Simulation summary

MgB3C in P4/mbm, ISPIN = 1 | r2SCAN | theoretical Eg: 0.00 eV
Cs2SiN2 in Ibam | HSE06 | theoretical Eg: 1.55 eV
Ag4NiO2F in R-3m | r2SCAN | theoretical Eg: 0.00 eV
PtPb2 in I4/mcm | r²SCAN+rVV10 | theoretical Eg: 0.00 eV
NaNiBO3 in C2/c | r²SCAN+U | theoretical Eg: 3.64 eV
VF3 in Imma | r2SCAN | theoretical Eg: 0.51 eV
FeCr2S4 in C2/m | r²SCAN+rVV10 | theoretical Eg: 0.46 eV
CaPbF6 in Fm-3m | r²SCAN0 | theoretical Eg: 7.62 eV